First-principles data

According to MACE-MPA-0 (machine-learned potential), arsenic at the tin position (4-fold site) in ordered SrMg2Sn1.5Ge0.5 (C222) (1 in 9) has a substitution energy of -0.61 eV.
According to DFT-PBEsol, nickel at the cobalt position in Sc3CoPd2 (P4/mmm) (1 in 4) has a lattice constant a of 3.173 Å, a lattice constant c of 9.849 Å, a mean distance from the doped site to its 8 nearest neighbours of 2.710 Å and a change in volume per atom of 0.341 %.
According to DFT-r2SCAN, the (110) surface of Fe4Rh5Zn (P4/mmm) (8.4 Å film) has a mean distance to the nearest neighbour of 2.530 Å, a distance between the film's outermost nuclei of 6.578 Å and a shortest distance between two atoms of 2.470 Å.
According to r2SCAN+SOC, cadmium at the gallium position in YPd5Ga (P4/mmm) (1 in 4) has a density of states within about 0.4 eV of the Fermi level of 0.417 states/eV per atom.
At the vdW-DF3-opt1 level, the (001) surface plane of Ca5Pt2 (C2/c) (11.2 Å film) shows a density of states within about 0.2 eV of the Fermi level of 0.495 states/eV per atom.
According to DFT-r2SCAN, TiNbNi2Zn2 (P-3m1) has a volume of 13.4 Å³/atom.
At the PET-OMAD-S (machine-learned potential) level, Ag substituting for V in VRh (P4/mmm) (1 in 16) shows a substitution energy of 1.42 eV.
According to DFT-r2SCAN, AgInHfS4 (Imma) has a lattice constant a of 7.491 Å, a lattice constant b of 7.606 Å and a lattice constant c of 11.05 Å.